Computed values

[GGA-PBEsol] MgCd3Ge2O8 [R-3m, rhombohedral]: harmonic average of the effective mass of holes over crystal directions = 1.158 m₀, shear modulus (VRH average) = 55.99 GPa, Young's modulus (Voigt–Reuss–Hill average) = 150.1 GPa, c11 = 222.1 GPa, c12 = 113.6 GPa